Task: estimate the rev-vdW-DF2 result for the reaction Co(acac)* + H* → Co* + Hacac* on Co/Si-terminated CoSi2(110) (Hacac: acetylacetone (enol), acac: acetylacetonate) (remark: this method missed its lab check; the saddle is only one stage's, and another may be higher; DFT didn't follow the whole path).
Answer: Ea relative to separately adsorbed reactants 1.38 eV